{"formula": "orthorhombic silicon arsenide", "sg": "Pnnm", "case": "P = 8 GPa", "xc": "r2SCAN+SOC", "density of states within about 0.2 eV of the Fermi level [states/eV per atom]": 0.156}
{"formula": "cubic intermetallic NbIr₄Al", "sg": "F4̄3m", "xc": "LDA", "density of states within about 0.2 eV of the Fermi level [states/eV per atom]": 0.857}
{"formula": "tetragonal ordered TaW₀.₈Mo₀.₂", "sg": "P4/mmm", "case": "uniaxial [110] strain of +1.5%", "xc": "optB88-vdW", "density of states within about 0.2 eV of the Fermi level [states/eV per atom]": 0.673}
{"formula": "monoclinic WSTe", "sg": "P2/m", "case": "keeping the TiSTe lattice", "xc": "r2SCAN+SOC", "density of states within about 0.2 eV of the Fermi level [states/eV per atom]": 0.419}
{"formula": "Y2O", "sg": "P-3m1", "case": "on the lattice of Sc2O", "xc": "r²SCAN", "density of states within about 0.2 eV of the Fermi level [states/eV per atom]": 0.789, "mean Fermi velocity [10⁵ m/s]": 2.577, "shear modulus (Hill average) [GPa]": 32.37, "Young's modulus (Hill average) [GPa]": 91.76, "elastic constant C11 [GPa]": 304.8, "elastic constant C12 [GPa]": 107.9}
{"formula": "Mo2Ni", "sg": "I4/mcm", "case": "+1.6% biaxial strain in the (001) plane", "xc": "r²SCAN", "density of states within about 0.2 eV of the Fermi level [states/eV per atom]": 1.012, "energy relative to the unstrained cell [meV/atom]": 9.252, "mean in-plane stress, positive in tension [GPa]": 6.656}
{"formula": "tetragonal PbHg₄S₃Se₂", "sg": "I4mm", "xc": "HSE06", "density of states within about 0.2 eV of the Fermi level [states/eV per atom]": 0.162}
{"formula": "tetragonal intermetallic Sr₅Ba", "sg": "P4/mmm", "xc": "PBEsol+D3(BJ)", "density of states within about 0.2 eV of the Fermi level [states/eV per atom]": 1.102}
{"formula": "tetragonal intermetallic Ce₄CuIn₃", "sg": "P4/mmm", "xc": "PBEsol", "density of states within about 0.2 eV of the Fermi level [states/eV per atom]": 2.415}
{"formula": "rhombohedral tantalum diselenide", "sg": "R3̄m", "xc": "BEEF-vdW", "density of states within about 0.2 eV of the Fermi level [states/eV per atom]": 0.570}
{"formula": "monoclinic ordered Rb₀.₅K₀.₅Co₂Te₂", "sg": "C2/m", "case": "in the ferromagnetic phase", "xc": "PBEsol", "density of states within about 0.2 eV of the Fermi level [states/eV per atom]": 0.855, "spin polarisation near the Fermi level [%]": 18.65, "largest spin moment on one atom [μB]": 0.741}
{"formula": "tetragonal intermetallic MgSc₄Co₅", "sg": "P4/mmm", "xc": "MS0", "density of states within about 0.2 eV of the Fermi level [states/eV per atom]": 0.332}